AuLa$_{2}$LiO$_{2}$Te$_{2}$ (space group P-4m2, tetragonal), -0.75% (001) biaxial strain
functional: MACE-MPA-0 (machine-learned potential)
elastic strain energy: 0.816 meV atom⁻¹
direction-averaged in-plane stress σ$_{ip}$ (positive for tension): -0.806 GPa

Ba$_{4}$O$_{3}$ (space group P-43m, cubic), +3.6% (111) biaxial strain
functional: r2SCAN+D3(BJ)
elastic strain energy: 12.25 meV atom⁻¹
direction-averaged in-plane stress σ$_{ip}$ (positive for tension): 1.681 GPa

lead monotelluride (space group P6$_{3}$/mmc, hexagonal), +1.2% (11-20) biaxial strain
functional: DFT-PBEsol
elastic strain energy: 1.981 meV atom⁻¹
direction-averaged in-plane stress σ$_{ip}$ (positive for tension): 0.784 GPa

RbPBr$_{6}$ (space group C2/m, monoclinic), +3% (001) biaxial strain
functional: DFT-PBEsol
elastic strain energy: 1.374 meV atom⁻¹
direction-averaged in-plane stress σ$_{ip}$ (positive for tension): 0.223 GPa

Ag2CdGeSe3Te (space group Cm), -0.8% biaxial strain in the (010) plane
functional: DFT (r2SCAN)
elastic strain energy: 0.812 meV atom⁻¹
direction-averaged in-plane stress σ$_{ip}$ (positive for tension): -0.586 GPa

CuScSi (space group P6$_{3}$/mmc, hexagonal), +1.6% (0001) biaxial strain
functional: PET-MAD-S 1.6 (machine-learned potential)
elastic strain energy: 5.312 meV atom⁻¹
direction-averaged in-plane stress σ$_{ip}$ (positive for tension): 3.342 GPa

ordered Ge$_{0.25}$Si$_{0.75}$ (space group P2/m, monoclinic), -1.5% (010) biaxial strain
functional: DFT (LDA)
elastic strain energy: 5.767 meV atom⁻¹
direction-averaged in-plane stress σ$_{ip}$ (positive for tension): -3.042 GPa

rock salt tantalum(IV) carbide (space group Fm-3m, cubic), +1.6% (110) biaxial strain
functional: N12
remark: doubtful
elastic strain energy: 11.38 meV atom⁻¹

ordered Mg$_{0.25}$Cd$_{0.5}$Hg$_{0.25}$S (space group Pm, monoclinic), uniaxially strained by +2.4% along [001]
functional: DFT-PBEsol
elastic strain energy: 2.086 meV atom⁻¹
σ (uniaxial, tension positive): 1.173 GPa

R-Nb2O5 (space group C2/m), -1% uniaxial strain along [001]
functional: PET-OMat-S (machine-learned potential)
elastic strain energy: 0.893 meV atom⁻¹
σ (uniaxial, tension positive): -1.969 GPa

LaIrH6 (space group R-3m), -1.2% biaxial strain in the (11-20) plane
functional: vdW-DF-cx
elastic strain energy: 1.325 meV atom⁻¹
direction-averaged in-plane stress σ$_{ip}$ (positive for tension): -1.968 GPa

2H-molybdenum(IV) telluride (space group P6$_{3}$/mmc, hexagonal), uniaxially strained by +0.75% along [1-100]
functional: r2SCAN+rVV10
elastic strain energy: 0.484 meV atom⁻¹
σ (uniaxial, tension positive): 0.872 GPa

Ag2PtF6 (space group R-3), +2.25% shear strain between [1-100] and [0001]
functional: DFT-PBEsol
elastic strain energy: 0.147 meV atom⁻¹
shear stress: 0.146 GPa

magnesium boronitride (space group P6$_{3}$/mmc, hexagonal), uniaxially strained by -1.5% along [1-100]
functional: mBEEF
elastic strain energy: 1.191 meV atom⁻¹
σ (uniaxial, tension positive): -1.850 GPa

ordered Ba$_{0.25}$Ca$_{0.75}$Ge$_{2}$ (space group R32, rhombohedral), uniaxially strained by -3% along [0001]
functional: DFT (LDA)
elastic strain energy: 5.887 meV atom⁻¹
σ (uniaxial, tension positive): -2.688 GPa

orthorhombic lanthanum scandium oxide, +1.6% (001) biaxial strain
functional: SCAN+rVV10
elastic strain energy: 5.595 meV atom⁻¹
direction-averaged in-plane stress σ$_{ip}$ (positive for tension): 4.338 GPa

α-plumbic oxide, uniaxially strained by +1% along [100]
functional: DFT (LDA)
elastic strain energy: 0.357 meV atom⁻¹
σ (uniaxial, tension positive): 0.944 GPa

ordered Mg$_{0.5}$Zn$_{0.5}$O (space group Pmn2$_{1}$, orthorhombic), (001) plane strained biaxially by +1.6%, remaining dimensions unchanged
functional: optPBE-vdW
elastic strain energy: 5.104 meV atom⁻¹
direction-averaged in-plane stress σ$_{ip}$ (positive for tension): 4.031 GPa

Cs2Al2P2S (space group C2/m), +1% biaxial strain in the (001) plane
functional: DFT-PBEsol
elastic strain energy: 1.303 meV atom⁻¹
direction-averaged in-plane stress σ$_{ip}$ (positive for tension): 0.756 GPa

BeMgGe$_{2}$P$_{4}$ (space group I-4, tetragonal), -1.2% (001) biaxial strain
functional: rSCAN
elastic strain energy: 2.379 meV atom⁻¹
direction-averaged in-plane stress σ$_{ip}$ (positive for tension): -1.609 GPa

Sc$_{2}$O$_{2}$Se (space group P-3m1, trigonal), under uniaxial strain of -3% in the [0001] direction, other dimensions fixed
functional: SevenNet-l3i5 (machine-learned potential)
elastic strain energy: 7.858 meV atom⁻¹
σ (uniaxial, tension positive): -5.813 GPa

χ-Co$_{3}$W, uniaxially strained by -2% along [0001]
functional: EAM (force field)
elastic strain energy: 4.658 meV atom⁻¹
σ (uniaxial, tension positive): -6.200 GPa

CdK$_{2}$Br$_{2}$Cl$_{2}$ (space group C2/m, monoclinic), -1.5% (001) biaxial strain
functional: DFT (r2SCAN)
elastic strain energy: 1.093 meV atom⁻¹
direction-averaged in-plane stress σ$_{ip}$ (positive for tension): -0.384 GPa

zincite (zinc monoxide), uniaxially strained by -0.5% along [1-100]
functional: r2SCAN+D3(BJ)
elastic strain energy: 0.105 meV atom⁻¹
σ (uniaxial, tension positive): -0.572 GPa